First-principles data

| Formula | Symmetry | Theory | Result |
|---|---|---|---|
| ordered W0.5Mo0.5S0.5SeTe0.5 | P3m1 | rev-vdW-DF2 | volume 21.0 Å³ per atom |
| GdPd3B | Pm-3m | HSE06 hybrid DFT | calculated band gap 0.00 eV |